r2SCAN+rVV10 run on AsNaTe₂ (space group C2/c) finished: first-stage gravimetric tellurium release capacity = 54.2 %